Ta2AgAl5 (P4/mmm) was studied in PET-OMAD-S (machine-learned potential), where its stiffness matrix element C44 equals 78.25 GPa, its VRH Poisson's ratio equals 0.270, its isotropic aggregate V_P equals 5.443 km/s, its aggregate shear-wave velocity V_S equals 3.056 km/s and its elastic Debye temperature θ_D equals 401.4 K.